Simulation summary

| compound | space group | case | functional | remark | result |
|---|---|---|---|---|---|
| monoclinic Zn2CdSeTeS | Cm, monoclinic | - | PBEsol | - | lowest zone-center optical phonon frequency (negative if imaginary) 27.19 cm-1 |
| tetragonal Sn2YMg | P4/mmm, tetragonal | +2.25% shear strain between [001] and [110] | r2SCAN | - | lowest zone-center optical phonon frequency (negative if imaginary) 82.46 cm-1 |
| trigonal AlGa2In3N6 | P3m1, trigonal | - | r2SCAN | - | lowest zone-center optical phonon frequency (negative if imaginary) 54.18 cm-1; average lattice thermal conductivity at 300 K 51.71 W/m·K; κ_L perpendicular to c at 300 K 64.63 W/m·K; κ_l,avg (300 K, no isotope scattering) 53.39 W/m·K |
| rhombohedral vanadium diboride | R-3m, rhombohedral | on the lattice of WB2 | PET-OMAD-S (machine-learned potential) | - | lowest zone-center optical phonon frequency (negative if imaginary) 253.8 cm-1 |
| trigonal Hg6S3Se2Te | P3m1, trigonal | - | r2SCAN | - | lowest zone-center optical phonon frequency (negative if imaginary) 12.81 cm-1 |
| tetragonal ZnAu2Sc2Mg3 | P-4m2, tetragonal | - | SevenNet-l3i5 (machine-learned potential) | - | lowest zone-center optical phonon frequency (negative if imaginary) 14.30 cm-1 |
| monoclinic AlAgAu2 | C2/m, monoclinic | on the lattice of Au2AgZn | SevenNet-0 (machine-learned potential) | doubtful: it relaxed to a cell whose proportions differ from the given one's by over 8% | lowest zone-center optical phonon frequency (negative if imaginary) 68.75 cm-1 |
| tetragonal Zn2PdZr3 | P4/mmm, tetragonal | - | PBEsol | - | lowest zone-center optical phonon frequency (negative if imaginary) 83.44 cm-1 |
| tetragonal Cs2RbTeF | P4/mmm, tetragonal | - | SevenNet-0 (machine-learned potential) | - | lowest zone-center optical phonon frequency (negative if imaginary) 24.08 cm-1 |
| orthorhombic AlGa2AsSb2 | Imm2, orthorhombic | - | PBEsol | - | lowest zone-center optical phonon frequency (negative if imaginary) 55.69 cm-1 |
| cubic PdRhAs | F-43m, cubic | - | vdW-DF3-opt1 | - | lowest zone-center optical phonon frequency (negative if imaginary) 179.7 cm-1 |
| tetragonal CrBa2O4 | I4/mmm, tetragonal | on the lattice of Ba2MoO4 | r2SCAN | - | lowest zone-center optical phonon frequency (negative if imaginary) -50.30 cm-1 |
| tetragonal Ga4P2AsSb | I-4, tetragonal | - | GFN1-xTB (tight binding) | - | lowest zone-center optical phonon frequency (negative if imaginary) 60.15 cm-1 |
| Nb3Ru | Fm-3m | at 10 GPa | PBEsol | - | lowest zone-center optical phonon frequency (negative if imaginary) 213.1 cm-1 |
| trigonal CaSWO6 | P3, trigonal | - | SevenNet-0 (machine-learned potential) | - | lowest zone-center optical phonon frequency (negative if imaginary) 88.57 cm-1 |
| EuSi2 | I4/mmm | - | PET-OMat-S (machine-learned potential) | - | lowest zone-center optical phonon frequency (negative if imaginary) 168.6 cm-1 |
| monoclinic HfSiGe2O8 | P2/m, monoclinic | - | PBEsol | - | lowest zone-center optical phonon frequency (negative if imaginary) 116.9 cm-1; ⟨ε_∞⟩ 4.471; average lattice thermal conductivity at 300 K 17.94 W/m·K; κ_l,avg (300 K, no isotope scattering) 18.23 W/m·K; mean long-wavelength refractive index 2.115 |
| TaNbMo8 | Cmmm | -1% biaxial strain in the (001) plane | MACE-MPA-0 (machine-learned potential) | - | lowest zone-center optical phonon frequency (negative if imaginary) 111.5 cm-1 |
| ε-tantalum nitride | P-62m, hexagonal | at 2 GPa | r2SCAN | - | lowest zone-center optical phonon frequency (negative if imaginary) 150.2 cm-1 |
| trigonal SnAl2Ru3 | P-3m1, trigonal | - | r2SCAN | - | lowest zone-center optical phonon frequency (negative if imaginary) 147.3 cm-1 |
| IBr | Cmcm | on the lattice of ICl | rVV10 | doubtful: it relaxed to a cell whose proportions differ from the given one's by over 8% | lowest zone-center optical phonon frequency (negative if imaginary) 43.33 cm-1 |
| tetragonal PtK2F4Cl2 | I4/mmm, tetragonal | - | PET-MAD-S 1.6 (machine-learned potential) | - | lowest zone-center optical phonon frequency (negative if imaginary) -71.27 cm-1 |
| orthorhombic zirconium molybdate | - | +1% uniaxial strain along [010] | r2SCAN | - | lowest zone-center optical phonon frequency (negative if imaginary) 32.87 cm-1; ⟨ε_∞⟩ 3.447; mean long-wavelength refractive index 1.857 |
| rhombohedral GaRuSr2 | R3m, rhombohedral | +0.75% biaxial strain in the (0001) plane | PBEsol | - | lowest zone-center optical phonon frequency (negative if imaginary) 74.08 cm-1 |
| tetragonal Cu2Ni | I4/mmm, tetragonal | on the lattice of NiAu2 | PBEsol | - | lowest zone-center optical phonon frequency (negative if imaginary) 81.77 cm-1 |
| hexagonal tungsten | P6/mmm, hexagonal | - | PBEsol | - | lowest zone-center optical phonon frequency (negative if imaginary) -207.0 cm-1 |
| SnFBr | C2/m | at 2 GPa | LDA | - | lowest zone-center optical phonon frequency (negative if imaginary) 26.65 cm-1 |
| In4S2Te3Se | P1 | +2% biaxial strain in the (010) plane, other dimensions held | PBEsol | - | lowest zone-center optical phonon frequency (negative if imaginary) 31.74 cm-1 |
| monoclinic VRbBr6 | C2/m, monoclinic | - | PBEsol | - | lowest zone-center optical phonon frequency (negative if imaginary) 25.04 cm-1 |
| half-Heusler PtTiGe | F-43m, cubic | +1% uniaxial strain along [001] | HSE06 | - | lowest zone-center optical phonon frequency (negative if imaginary) 201.7 cm-1 |
| trigonal Zn3Se2Te | P3m1, trigonal | - | Stillinger-Weber (force field) | - | lowest zone-center optical phonon frequency (negative if imaginary) 61.52 cm-1 |
| trigonal germanium disulfide | P3121, trigonal | - | r2SCAN | - | lowest zone-center optical phonon frequency (negative if imaginary) 57.12 cm-1 |